Calculations on the reaction CH3NCH2* → CH3NCH* + H* on Al-terminated RuAl(100) with optB88-vdW//rev-vdW-DF2 (remark: the same calculation in rev-vdW-DF2 missed its lab check) yield a reaction barrier measured from the adsorbed reactant of 0.50 eV and an E_TS − E(gas-phase reactant) of -1.22 eV. With B2GP-PLYP-D3(BJ)//ωB97X-D3(BJ), we obtain for gas-phase RuF(NH2) fragmentation yielding RuF and NH2 (remark: not checked against measurements) a bond strength (BDE, 0 K) of 3.37 eV. Calculations on Ta [Im-3m] (under uniaxial strain perpendicular to (100), in-plane lattice parameters fixed) with DFT-PBEsol yield a true tensile stress at 18% strain of 29.5 GPa. Calculations on Si–O scission by HF2⁻(aq) at the Si(OH)2-O linkage of the ring cluster Si(OH)2O(SiH2O) representing strained SiO2 (extra explicit waters: 3, etchant: 1 M, mechanism: associative) with r²SCAN-D4/SMD//B3LYP-D4 (remark: this method missed its lab check; the change with temperature is unreliable) yield a base-10 logarithm of the per-bond Eyring rate in s⁻¹ at 80 °C and an etchant concentration of 1 mol L⁻¹ of 9.6. With PBE0-D3(BJ)//ωB97X-D3(BJ), we obtain for gaseous GeCl3(OEt) (name: trichloro(ethoxy)germane) (remark: not checked against measurements; the ion is at best metastable) an AIE of 9.91 eV. Calculations on ScCu2Si2 [I4/mmm] with RPBE yield a unit-cell parameter a of 3.8601 Å and a unit-cell parameter c of 10.1801 Å. With BEEF-vdW on rev-vdW-DF2 geometries, we obtain for an ordered monolayer of the thiol C4H10S (R-SH → RS* + ½ H2, R = butyl) on clean Rh(111) (remark: this kind of calculation missed its lab check) a SAM packing density with the lowest energy per adsorbate (4.02 vs 4.6 vs 5.36) of 4.02 molecules/nm². Calculations on Re randomly substituted for Al in Re2Al [I4/mmm] (Al-site fraction 19%, overall site fraction 6.2/100, no phonons, direction-averaged) with r²SCAN + Kubo-Greenwood on PBEsol geometries (remark: not checked against measurements) yield a residual electrical resistivity of 128 μΩ·cm and a ρ_res/c (c = defect concentration) of 21 μΩ cm per % of sites. Calculations on an O atom (bonded to C and Si) of intact adsorbed Si(OEt)4 on clean CoSi2(111) surface with Si–Co–Si trilayer termination (surface coverage 0.91 nm⁻²) with r²SCAN ΔSCF on r²SCAN+rVV10 geometries (remark: not checked against measurements; the hole is probably overscreened in this small cell) yield a core-level O 1s binding-energy shift (relative to O bonded to C and Si in gaseous Si(OEt)4, after adding the adsorbate-free surface's work function) of 0.16 eV and a final-state (screening) part of the O 1s shift (relative to O bonded to C and Si in gaseous Si(OEt)4, after adding the adsorbate-free surface's work function) of -1.63 eV. With a collision-limit estimate on ωB97M(2)//PBE0-D3(BJ), we obtain for the gas-phase reaction Ru(mmp)2 → Ru(mmp) + mmp (mmp: 1-methoxy-2-methyl-2-propoxo) (remark: not checked against measurements) an upper bound on log10(k∞/s⁻¹) at 200 °C of -29.9, an upper bound on log10(k∞/s⁻¹) at 300 °C of -20.8 and an upper bound on log10(k∞/s⁻¹) at 400 °C of -14.4. With LAK + Boltzmann transport with a constant relaxation time, we obtain for Na3Pt4Ge4 [I-43m] (DFT-r2SCAN optimised crystal structure) (remark: the same calculation in r2SCAN missed its lab check on Hall coefficients for a constant mean free path) an initial slope dρ_H/dB of the ordinary Hall resistivity at 295 K (negative if electron-like) of 2.24 ×10⁻¹⁰ m³/C. Calculations on a Zn atom (bonded to 5 O at 2.01 to 2.33 Å) in amorphous In-Zn oxide (In:Zn = 1:2) (defect-free, quenched sample 1) with HSE06 on r²SCAN geometries (remark: such values missed their lab check; a learned potential made the glass) yield a C_Q (e²qQ/h) of ⁶⁷Zn of -15.9 MHz.